First-principles data

## VPtGe (P2_1/m), (100) in-plane biaxial strain of +4.5%, no out-of-plane cell relaxation
GGA-PBEsol results
remark: without LO-TO splitting
highest Γ-point phonon frequency: 263 cm^-1

## AuAgCu2 (I4/mmm)
GGA-PBEsol results
remark: without LO-TO splitting
highest Γ-point phonon frequency: 210 cm^-1